[r²SCAN] cubic tripotassium bismuthide, Se_{Bi}, sublattice concentration 1/8: a-axis length = 8.601 angstrom, mean dopant-site bond length (CN = 8) = 3.546 angstrom, relative change in volume per atom = -0.099 %
[vdW-DF2] BaAgCrTe3 (No. 11), (001) surface, 9.5 Å slab: magnetization M = 0.50 Bohr magnetons per atom
[TM] Ba2ZnO3 (No. 15), Co_{Zn}, sublattice concentration 1/4: calculated maximum bandgap in the neighbourhood of the Fermi energy = 1.363 eV, calculated E_LUMO − E_HOMO = 1.363 eV
[HSE06] SrAg2Te2 (No. 139): volume = 28.0 Å³ per atom
[optB88-vdW] La4Zn3Si5 (No. 187), Cu_{Zn} (site 1 of 2), sublattice concentration 1/9: electronic density of states near the Fermi level (within about 0.4 eV) = 0.461 states/eV per atom
[BEEF-vdW] Au3Ag2In3 (P63/mcm): electronic density of states near the Fermi level (within about 0.4 eV) = 0.287 states/eV per atom
[HSE06] Mg3Ga (No. 221), (111) surface, 10.0 Å slab: calculated bandgap energy = 0.00 eV
[PBEsol+DMFT] TaNbAu2 (Cmm2), (010) surface, 4.2 Å film: calculated bandgap energy = 0.00 eV
[r²SCAN] Ag2In6Sn (No. 8), Sn_{In}⁰ (site 6 of 6), 27-site supercell: electronic density of states near the Fermi level (within about 0.4 eV) = 0.397 states/eV per atom
[PBEsol+DMFT] Mn6CN2 (No. 162), P_{N}, sublattice concentration 1/6: largest persistent d-electron local moment in the paramagnet = 2.618 Bohr magnetons, largest instantaneous d-electron local moment = 3.063 Bohr magnetons
[r2SCAN+SOC] BaZnAl3 (I4mm): electronic density of states near the Fermi level (within about 0.4 eV) = 0.341 states/eV per atom
[r²SCAN] BaSr2Cu3As3 (No. 155): D_calc = 5.750 g/cc, nearest-neighbor distance averaged over all atoms = 2.730 angstrom, a-axis length = 7.359 angstrom, length of lattice vector c = 13.45 angstrom, average nearest-neighbor distance around Sr (CN = 12) = 3.320 angstrom, average nearest-neighbor distance around Ba (CN = 12) = 3.329 angstrom
[revTPSS] CsTlO2 (No. 166) (remark: doubtful): orientationally averaged effective hole mass (harmonic average) = 1.090 m0
[PBEsol] Ca2PbSnO6 (No. 14), (010) surface, 5.8 Å slab: surface formation energy = 1.06 J m-2
[r2SCAN+D3(BJ)+SOC] Ti2Ge (No. 194): volume = 15.3 Å³ per atom
[HISS] SrRhGe3 (I4mm), (100) surface, 4.4 Å film: calculated bandgap energy = 0.00 eV